Computed values

| Crystal | Space group | Case | Theory | Result |
|---|---|---|---|---|
| MgAuCsTe₂ | Cmme, orthorhombic | +3% biaxial strain in the (010) plane | SevenNet-0 (machine-learned potential) | energy relative to the unstrained structure 3.807 meV atom⁻¹; mean in-plane stress σ_∥ (positive = tensile) 0.524 GPa |
| SiGe7 | P-4m2 | -1% uniaxial strain along [110] | Tersoff (force field) | energy relative to the unstrained structure 0.801 meV atom⁻¹; σ (uniaxial, tension positive) -1.147 GPa |